{"formula": "ordered Cs₁.₅Rb₀.₂₅K₀.₂₅AgP", "sg": "Cm, No. 8", "xc": "PBEsol", "hole mass (harmonic mean over directions) [m_e]": 1.332}
{"formula": "tetragonal Cu₂CdGeSe₄", "case": "+2% biaxial strain in the (001) plane", "xc": "HSE06", "theoretical band gap [eV]": 0.7, "experimental value": "unstrained Cu2CdGeSe4 (stannite, I-42m): band gap 1.29 eV (300 K, indirect)"}
{"formula": "V₈Ge", "sg": "I4/mmm, No. 139", "case": "on the lattice of Mn8Ge", "xc": "r2SCAN", "density of states within about 0.2 eV of the Fermi level [states/eV per atom]": 0.989}
{"formula": "Yb₄Bi₂O", "sg": "I4/mmm, No. 139", "xc": "HSE06", "onset of strong absorption (10 per μm) [eV]": 2.129, "reflectance at 589 nm [%]": 32.69, "refractive index at 589 nm": 3.614, "extinction coefficient at 589 nm": 0.433, "refractive index at 193 nm": 1.624, "extinction coefficient at 193 nm": 1.783}